DFT results

Q: What does LDA give for gamma-Ni (ε_[001] = +0.8%, uniaxial)?
A: The density of states N(E) averaged over approximately EF ± 0.2 eV is 1.691 states/eV per atom, the average Fermi velocity is 2.802 10⁵ m/s, the spin polarisation near the Fermi level is -78.92 % and the maximum local spin moment is 0.640 μ_B.
When unstrained Ni (fcc, Fm-3m) is measured, the ordered moment is 0.6 μB (for Ni, 0 K, neutron diffraction).

Task: estimate the PBE result for Zn5Sn [R32, No. 155] (remark: doubtful: the cells may differ in a second way, such as a distortion that only some of them made, so their differences needn't come from the stated change).
Answer: density of states N(E) averaged over approximately EF ± 0.2 eV 0.261 states/eV per atom

Q: What does r²SCAN give for L10 PtPd [P4/mmm, No. 123] (biaxially strained by +1.5% in the (001) plane, cell otherwise fixed)?
A: The density of states N(E) averaged over approximately EF ± 0.2 eV is 1.835 states/eV per atom and the average Fermi velocity is 3.222 10⁵ m/s.

Q: What does rev-vdW-DF2 give for face-centered cubic Ru?
A: The density of states N(E) averaged over approximately EF ± 0.2 eV is 1.080 states/eV per atom, the average Fermi velocity is 6.825 10⁵ m/s, the G_Hill is 187.8 GPa, the E_Hill is 472.8 GPa, the elastic stiffness coefficient c11 is 491.8 GPa and the elastic stiffness coefficient c12 is 243.7 GPa.
In the lab, Ru (P63/mmc) shows a Young's modulus of 414 GPa (annealed). In the lab, Ru (hcp, P63/mmc) shows a shear modulus of 173 GPa (298 K, annealed).

Q: What does r²SCAN give for Mn3CoB4 [Pm]?
A: The density of states N(E) averaged over approximately EF ± 0.2 eV is 0.319 states/eV per atom, the spin polarisation near the Fermi level is -43.98 % and the maximum local spin moment is 2.273 μ_B.

Q: What does WC give for BiSbTe3 [R3m, No. 160] (external pressure of 6 GPa) (remark: doubtful: the k-mesh, or the interpolation on it, may be too coarse)?
A: The density of states N(E) averaged over approximately EF ± 0.2 eV is 0.357 states/eV per atom.

Task: estimate the PBEsol result for TiCuW2 [R3m].
Answer: density of states N(E) averaged over approximately EF ± 0.2 eV 1.071 states/eV per atom, direction-averaged ωp 4.862 eV, basal-plane Drude plasma energy ħω_p 5.490 eV, ħω_p,c 3.260 eV, (ρλ)_avg over directions 7.952 10⁻¹⁶ Ω m² and resistivity–mean free path product in the basal plane 6.382 10⁻¹⁶ Ω m²

Task: estimate the r²SCAN result for GaVC2 [P3m1, No. 156] (ε_[0001] = +3%, uniaxial) (remark: doubtful: it relaxed to a cell whose proportions differ from the given one's by over 8%).
Answer: density of states N(E) averaged over approximately EF ± 0.2 eV 0.243 states/eV per atom, elastic strain energy 3.479 meV per atom and uniaxial normal stress (compression negative) 3.200 GPa

Task: estimate the r²SCAN result for L12 MnPt3 [Pm-3m] (at 3 GPa).
Answer: density of states N(E) averaged over approximately EF ± 0.2 eV 0.701 states/eV per atom, average Fermi velocity 4.811 10⁵ m/s, spin polarisation near the Fermi level 21.87 % and maximum local spin moment 4.028 μ_B
Experiment gives MnPt3 (Cu3Au type, Pm-3m) at ambient pressure an ordered moment of 3.6 μB (for Mn, 77 K, atomically ordered).

Q: What does PBE give for D03 Fe3Ga [Fm-3m, No. 225]?
A: The density of states N(E) averaged over approximately EF ± 0.2 eV is 0.942 states/eV per atom, the average Fermi velocity is 2.522 10⁵ m/s, the spin polarisation near the Fermi level is -45.27 % and the maximum local spin moment is 2.393 μ_B.
Measurements on Fe3Ga (Fm-3m) find an ordered moment of 2.18 μB (for Fe, 298 K, site D).

Q: What does PBEsol give for Ag6AlBi [Pmm2, No. 25]?
A: The density of states N(E) averaged over approximately EF ± 0.2 eV is 0.285 states/eV per atom.

Q: What does PBE give for Y2PTe2Se [P-3m1] (on the lattice of Y2PTe2S)?
A: The density of states N(E) averaged over approximately EF ± 0.2 eV is 1.074 states/eV per atom.